Calculated properties

Ge–N bond scission in GeF$_3$-NH$_2$ (oxidized Ge nitride surface cluster) by aqueous H$_2$O$_2$ with retention of the O–O bond, 3 further explicit waters, etchant at 1 mol/L, associative path / ωB97M-V/C-PCM//B3LYP-D4 (remark: this method missed its lab check; in ωB97M-V/SMD it lies below a neighboring minimum, so is no barrier from that side) / TS3 free energy referenced to the free reactants (H transfer, 25 °C) 0.9 kJ/mol
amorphous InGaZnO4, O atom (bonded to 1 In and 2 Ga; 2.41 Å from the defect) at an O vacancy holding one H (charge -1; as H on metal; the missing O was bonded to 2 Ga and 1 Zn; nearest metals Ga at 1.5 Å, Ga at 1.5 Å, Zn at 2.0 Å, Zn at 3.8 Å and In at 3.8 Å) / HSE06 on r2SCAN geometries (remark: such values missed their lab check; a learned potential made the glass; metals trap two of the electrons, and in HSE06 such forms are almost never as stable as charge +1) / ¹⁷O C_Q 7.24 MHz
vitreous GeS$_2$, reaction Ge-S + H2S → Ge-SH + H-S of one molecule with one Ge-S bond, at one 2.21 Å bond picked as typical, with the attacked Ge bonded to 4 S, and the leaving S to 2 Ge at an angle of 98° to the bond / PBE0-D3(BJ) on r2SCAN+rVV10 geometries (remark: not checked against measurements; a learned potential made the glass) / initial-state energy (molecule next to the bond) referenced to the free gas and the bare glass 0.19 eV
Nb4 cluster adsorbed on monolayer MoTe$_2$, unreacted with the surface / r2SCAN+rVV10 (remark: this method missed its lab check) / flat-lying to heaped or upright conversion energy -0.50 eV
boron nitride (F$\bar{4}$3m, no. 216), Mn dopant on a B site, net spin 1 μB at charge +1 and 2 μB at charge 0, in a metastable form at charge 0 / DD-r2SCAN + one-dimensional multiphonon theory with HSE06 coupling (remark: a lower electronic state was found; a real capture probably passes through an excited state; other routes probably dominate; such values missed their lab check badly, and real capture can be far faster) / hole capture cross-section σ$_p$ at room temperature via direct multiphonon emission, defect charge q = 0 before capture 6.8e-22 cm²
wet-etch reaction in which aqueous F⁻ breaks the Si-Si bond of silicon modeled as a SiH$_2$(SiH$_3$)-SiH$_3$ cluster, 6 further explicit waters, etchant at 1 mol/L, associative path / ωB97M-V/SMD//B3LYP-D4 (remark: this method missed its lab check) / Gibbs free energy of the reactant complex relative to the separated reactants at 25 °C 24.4 kJ/mol / Gibbs free energy of the first transition state (Si-F bond formation) relative to the separated reactants at 25 °C 57.9 kJ/mol / Gibbs free energy at 25 °C of adduct intermediate Int1 referenced to the infinitely separated reactants 48.4 kJ/mol / relative free energy of the bond-cleaved second intermediate bearing a new group on its center (25 °C, sum of isolated reactants set to zero) 85.9 kJ/mol / INT3 free energy at 25 °C referenced to infinitely separated reactants (after bond scission, with a new group on the reaction center) 82.4 kJ/mol / ΔG(isolated reactants → TS4 with 2 H transfers) at 25 °C 100.3 kJ/mol
ordered Hf$_{0.5}$Zr$_{0.5}$O$_2$ (Pc, no. 7), C-Al pair (C$_{O}$–Al$_{Hf}$), polar orthorhombic phase, Hf and Zr in alternate (001) planes, charge +3, at a 3-fold site of O, C1 symmetry, atom: the defect's Al, with 4 O, 1 C, 1 Hf and 1 Zr as neighbours / r2SCAN meta-GGA / Einstein wavenumber ν̃_E in the stiffest direction with the remaining atoms held fixed 552 cm⁻¹ / second-highest vibrational wavenumber from the single-atom partial Hessian (all other atoms frozen) 496 cm⁻¹ / single-atom vibrational frequency in the softest direction with all other atoms frozen 380 cm⁻¹
B4 zinc monoxide, vacancy-In pair (Vac$_{O}$–In$_{Zn}$), net spin 0 μB at charge +3 and 1 μB at charge +2, in a metastable form at charge +2 / HSE06 hybrid DFT (remark: one charge is never the lowest (negative U); the pair isn't bound at some charges) / (3+/2+) CTL above the VBM 0.97 eV / (3+/2+) CTL below the CBM 1.57 eV